First-principles data

monoclinic hafnium oxide, Mo atom occupying a Hf lattice site (Mo<sub>Hf</sub>), charge 0, spin 1, about C1 symmetry, nucleus: Hf with 7 O at 2.05 to 2.25 Å, 3.42 Å from the atom with the most spin by PBEsol on HSE06 geometries (remark: hardly checked against measurements for such a metal; the isotropic part lacks core polarization) -> isotropic component of the ¹⁷⁷Hf hyperfine tensor 8.68 MHz, b(¹⁷⁷Hf) in A∥ = a + 2b 0.35 MHz
HZO (Pc, no. 7), Al atom occupying a Zr lattice site (Al<sub>Zr</sub>), polar orthorhombic phase, Hf and Zr in alternate (001) planes, charge 0, spin 1/2, about C1 symmetry, nucleus: Hf with 7 O at 2.01 to 2.35 Å, 2.35 Å from the atom with the most spin by DD-PBE0 on HSE06 geometries (remark: a lower, rearranged state exists; the isotropic part lacks core polarization) -> isotropic component of the ¹⁷⁷Hf hyperfine tensor -9.30 MHz, b(¹⁷⁷Hf) in A∥ = a + 2b -0.13 MHz